r²SCAN predicts that Ba2Ca2Ag4AsP3 (Cm) has a formation enthalpy of -0.88 eV per atom.